Computed values

Task: estimate the PBE result for GeN8SiSn2Zn4 (P1, triclinic).
Answer: hole effective mass (harmonic mean over directions) 0.425 m₀

Q: What does AM05 give for InTi (Pm-3m, cubic) (remark: doubtful)?
A: The net magnetization is 0.00 μB/atom.